DFT results

Calculations on a manganese atom occupying a silicon lattice site (MnSi) (site 1 of 3) in hexagonal ordered Si$_{0.5}$Ge$_{0.5}$ in P6$_{3}$mc (1 in 18) with DFT (r2SCAN) (remark: doubtful: the moment doesn't fit the electron count, so bands are partly filled on this k-mesh) yield a total spin moment per cell of 3.445 μ_B and a largest single-site spin moment (m$_{max}$) of 3.731 μ_B. Calculations on a neutral missing aluminum atom (VAl) (site 3 of 3) in monoclinic GaAlO$_{3}$ in Cm (30-atom cell) with HLE16 yield a total spin moment per cell of 3 μ_B and a largest single-site spin moment (m$_{max}$) of 0.687 μ_B. Calculations on Sb substituting for S (site 3 of 3) in WMoS3Se in Pmc21 (1 in 12) with DFT (PBEsol) (remark: doubtful: the moment doesn't fit the electron count, so bands are partly filled on this k-mesh) yield a total spin moment per cell of 0.573 μ_B and a largest single-site spin moment (m$_{max}$) of 0.147 μ_B. Calculations on a neutral missing magnesium atom (VMg) in orthorhombic BaMg$_{2}$S$_{3}$ in Immm (30-atom cell) with PBEsol+SOC (remark: doubtful: the moment doesn't fit the electron count, so bands are partly filled on this k-mesh) yield a total spin moment per cell of 0.676 μ_B, a largest single-site spin moment (m$_{max}$) of 0.085 μ_B and a max. abs. orbital moment on a single atom of 0.002 μ_B. With PBEsol+D3(BJ), we obtain for a neutral gallium antisite on the phosphorus site (GaP) (site 4 of 4) in rhombohedral GaAl$_{6}$P$_{4}$As$_{3}$ in R3m (42-atom cell) (remark: doubtful: the moment doesn't fit the electron count, so bands are partly filled on this k-mesh) a total spin moment per cell of 1.75 μ_B and a largest single-site spin moment (m$_{max}$) of 0.220 μ_B. Calculations on a nitrogen atom occupying an oxygen lattice site (NO) (site 4 of 8) in monoclinic ordered Mg$_{0.375}$Cd$_{0.25}$Zn$_{0.375}$O in Cm (1 in 16) with DFT (PBEsol) yield a total spin moment per cell of 1 μ_B and a largest single-site spin moment (m$_{max}$) of 0.509 μ_B. With DFT (r2SCAN), we obtain for Ga substituting for Mg in CaMgTi2O6 in R3 (1 in 4) a total spin moment per cell of 1 μ_B and a largest single-site spin moment (m$_{max}$) of 0.116 μ_B. Calculations on a neutral copper self-interstitial (Cu$_{i}$) in A-site-ordered spinel CuGaCr$_{4}$S$_{8}$ (28-atom cell) with DFT (r2SCAN) (remark: not the ground state; doubtful: the moment doesn't fit the electron count, so bands are partly filled on this k-mesh) yield a total spin moment per cell of 23.9 μ_B and a largest single-site spin moment (m$_{max}$) of 2.893 μ_B. Calculations on a neutral U vacancy in K2UO4 in I4/mmm (35-atom cell) with DFT (PBEsol) yield a total spin moment per cell of 6 μ_B and a largest single-site spin moment (m$_{max}$) of 1.008 μ_B. With DFT (r2SCAN), we obtain for a nitrogen atom occupying an oxygen lattice site (NO) in a sheet of TeO$_{3}$ (1 in 24) a total spin moment per cell of 1 μ_B and a largest single-site spin moment (m$_{max}$) of 0.802 μ_B. Calculations on a nitrogen atom occupying an oxygen lattice site (NO) (site 1 of 2) in trigonal CsK$_{2}$YbP$_{2}$O$_{8}$ in P-3m1 (1 in 16) with DFT (PBEsol) (remark: 4f levels left out; 4f moments left out) yield a total spin moment per cell of 1.001 μ_B and a largest single-site spin moment (m$_{max}$) of 0.518 μ_B. Calculations on a magnesium atom occupying an indium lattice site (MgIn) (site 1 of 2) in rhombohedral ZnIn$_{2}$GeO$_{6}$ in R3 (1 in 8) with TM yield a total spin moment per cell of 0.999 μ_B and a largest single-site spin moment (m$_{max}$) of 0.051 μ_B.